First-principles data

Within rev-vdW-DF2, the reaction cyclo[C(CHC)CHCHCHCH]* → CHCHCHC(CH)CHC* on Rh(111) precovered with 3.0 I per nm² (slab area 1.01 × 10⁻¹⁴ cm² per cell) (remark: this method missed its lab check on clean surfaces' barriers) is found to have a forward activation barrier from the adsorbed reactant of 1.30 eV, a reverse activation barrier from the adsorbed product of 0.41 eV and a ΔΔE_TS (covered − clean, each vs. gas phase) of 0.57 eV. an isolated pair of neutral O and Mn atoms (lowest electronic state found, the interaction energy over the bare nuclei's repulsion) was studied in scalar-relativistic r²SCAN (remark: not checked against measurements), where its screening function at an interatomic distance of 0.4 Å equals 0.116, its screening function at an interatomic distance of 0.45 Å equals 0.0933, its screening function at an interatomic distance of 0.5 Å equals 0.0735, its screening function at an interatomic distance of 0.6 Å equals 0.0448, its screening function at an interatomic distance of 0.7 Å equals 0.0276 and its screening function at an interatomic distance of 0.8 Å equals 0.0174. Within rev-vdW-DF2, the surface reaction NiI* → Ni* + I* on the Al/Ni-terminated NiAl(110) surface (remark: this method missed its lab check) is found to have a forward activation barrier from the adsorbed reactant of 0.41 eV. Within ωB97M-V//ωB97X-D3(BJ), the gas-phase dissociation SnH3(iPr)⁺ (in loosely held pieces) → SnH2(iPr)⁺ + H (remark: not checked against measurements) is found to have a dissociation energy at 0 K of 1.76 eV.